{"compound": "hydroxylated monoclinic HfO2(-111) (2.3 terminal and 2.3 bridging OH per nm²) with OH replaced by Cl at 0.8 per nm²", "system": "recoil ejection of Hf from the surface, kick along the outward normal to the Hf atom, which has 6 Hf-O and 1 Hf-Cl bonds to the surface and lies 1.91 Å below the highest atom, 1.31 nm² cell at 0 K, one trajectory after a recoil of 23.75 eV, the departing fragment being the kicked atoms with any ligands that hung on them, less any that have broken away", "method": "r2SCAN molecular dynamics", "greatest force pulling the departing fragment back [eV/Å]": 8.60, "rise of the departing fragment at the greatest force [Å]": 2.24}